Compound & Case & Functional & Remark & Average cation Bader charge in cation layer 1 [e] & Average cation Bader charge in cation layer 2 [e] & Average cation Bader charge in cation layer 3 [e] & Average cation Bader charge in cation layer 4 [e] & Average cation Bader charge in cation layer 5 [e] & Average cation Bader charge in cation layer 6 [e] \\
\hline
a shorted capacitor of wurtzite GaN (0001) between Ag(111) electrodes & 8 cation planes thick, fcc Ag strained to fit the film, abrupt single-domain model, planes counted from the interface that the polarization points away from & r²SCAN+rVV10 & not checked against measurements & 1.60 & 1.62 & 1.62 & 1.62 & 1.62 & 1.62 \\
shorted capacitor of polar (Pca21) Hf0.5Zr0.5O2 (001) on W(110) and under Mo(110) & 8 cation planes thick, ordered alloy, bcc W and bcc Mo strained to fit the film, abrupt single-domain model, polarization counted from cubic fluorite, polarized away from the top interface, planes counted from the interface that the polarization points away from & r²SCAN+rVV10 & not checked against measurements & 2.45 & 2.67 & 2.67 & 2.67 & 2.67 & 2.67 \\
wurtzite-phase Al$_{0.75}$Sc$_{0.25}$N (0001) layer between two grounded B-terminated ZrB$_2$ (0001) contacts & 8 cation planes thick, ordered alloy with zigzag chains of the rarer cation, AlB2-type ZrB2 strained to fit the film, abrupt single-domain model, planes counted from the interface that the polarization points away from & r²SCAN+rVV10 & not checked against measurements & 2.26 & 2.27 & 2.26 & 2.26 & 2.26 & 2.26 \\
a shorted capacitor of polar (Pca21) Hf0.5Zr0.5O2 (001) between IrAl(110) electrodes & 8 cation planes thick, ordered alloy, CsCl-type IrAl strained to fit the film, abrupt single-domain model, polarization counted from cubic fluorite, polarized from bottom to top, with one O vacancy in the outermost layer at the top interface, one per 79 Å², neutral cell, planes counted from the interface that the polarization points away from & r²SCAN+rVV10 & not checked against measurements & 2.54 & 2.67 & 2.67 & 2.67 & 2.67 & 2.67 \\
short-circuited TiN(111)/GaN(0001)/TiN(111) capacitor with a wurtzite film and Ti-terminated electrodes & 8 cation planes thick, rock-salt TiN strained to fit the film, abrupt single-domain model, planes counted from the interface that the polarization points away from & r²SCAN+rVV10 & not checked against measurements; the electrode is strained by up to 6.6% & 1.59 & 1.61 & 1.62 & 1.62 & 1.62 & 1.62 \\
a shorted capacitor of tetragonal (P4mm) PbTiO3 (001) between RuO2-ended SrRuO3(001) electrodes & 17 cation planes thick, ending in PbO, at -3% biaxial strain, cubic perovskite SrRuO3 strained to fit the film, abrupt single-domain model, planes counted from the interface that the polarization points away from & r²SCAN+rVV10 & not checked against measurements & 1.46 & 2.27 & 1.43 & 2.27 & 1.43 & 2.27 \\
a shorted capacitor of polar (Pca21) Hf0.5Zr0.5O2 (001) between B-ended TiB2(0001) electrodes & 8 cation planes thick, ordered alloy, AlB2-type TiB2 strained to fit the film, abrupt single-domain model, polarization counted from cubic fluorite, planes counted from the interface that the polarization points away from & r²SCAN+rVV10 & not checked against measurements & 2.57 & 2.66 & 2.67 & 2.67 & 2.67 & 2.67 \\
a shorted capacitor of polar (Pca21) ZrO2 (001) between Hf-ended HfN(111) electrodes & 8 cation planes thick, rock-salt HfN strained to fit the film, abrupt single-domain model, polarization counted from cubic fluorite, planes counted from the interface that the polarization points away from & r²SCAN+rVV10 & not checked against measurements & 2.24 & 2.67 & 2.68 & 2.68 & 2.68 & 2.67 \\
short-circuited Ru(0001)/Pca2_1-Hf$_{0.5}$Zr$_{0.5}$O$_2$(111)/Ru(0001) heterostructure & 6 cation planes thick, ordered alloy, hcp Ru strained to fit the film, abrupt single-domain model, polarization counted from cubic fluorite, with Nb in place of all the outermost cations and 1/2 O added for each outermost cation at its top interface, polarized toward the top interface, planes counted from the interface that the polarization points away from & r²SCAN+rVV10 & not checked against measurements; the film became distorted at an interface & 2.57 & 2.67 & 2.67 & 2.68 & 2.67 & 2.57 \\
short-circuited W(110)/Pca2_1-Hf$_{0.5}$Zr$_{0.5}$O$_2$(001)/W(110) heterostructure & 8 cation planes thick, ordered alloy, bcc W strained to fit the film, abrupt single-domain model, polarization counted from cubic fluorite, with 1/2 O removed and 1/2 N added for each outermost cation at its top interface, polarized toward the top interface, planes counted from the interface that the polarization points away from & r²SCAN+rVV10 & not checked against measurements & 2.43 & 2.67 & 2.67 & 2.67 & 2.67 & 2.67 \\
short-circuited Mo(110)/Pca2_1-Hf$_{0.5}$Zr$_{0.5}$O$_2$(001)/Mo(110) heterostructure & 8 cation planes thick, ordered alloy, bcc Mo strained to fit the film, abrupt single-domain model, polarization counted from cubic fluorite, with 1 O added for each outermost cation at its top interface, polarized away from the top interface, planes counted from the interface that the polarization points away from & r²SCAN+rVV10 & not checked against measurements & 2.65 & 2.67 & 2.67 & 2.67 & 2.67 & 2.67 \\
Rh(110)/w-Al$_{0.67}$Sc$_{0.33}$N(0001)/Rh(110) capacitor in short circuit & 8 cation planes thick, ordered alloy with zigzag chains of the rarer cation, fcc Rh strained to fit the film, abrupt single-domain model, planes counted from the interface that the polarization points away from & r²SCAN+rVV10 & not checked against measurements; the electrode is strained by up to 5.0% & 2.21 & 2.23 & 2.23 & 2.23 & 2.23 & 2.23 \\